| compound | space group | case | method | remark | result | measured |
|---|---|---|---|---|---|---|
| fcc iridium | - | neutral vacancy (V_{Ir}), 27-atom cell, from the pure elements | LAK | doubtful: it includes the strain energy of another functional's geometry | formation enthalpy 1.4 eV | Ir (Fm-3m): vacancy formation energy = 1.97 eV |
| Na3LiNb4N8 | R-3m | - | PBEsol | - | formation energy -0.9 eV atom⁻¹ | - |
| YInTeSe | R3m | (11-20) surface plane, 4.2 Å film | LDA | doubtful: it includes the strain energy of another functional's geometry | surface energy γ 0.6 J/m2 | - |
| MgZnGe2O6 | R3 | - | RPBE | - | atomic volume 11 A^3/atom | - |